First-principles data

[MACE-MPA-0 (machine-learned potential)] La3GdCd12 [No. 187]: volume = 26.5 Å³ per atom
[HSE06] Ta3W2 [No. 139]: density of states within about 0.4 eV of the Fermi level = 0.771 states/eV per atom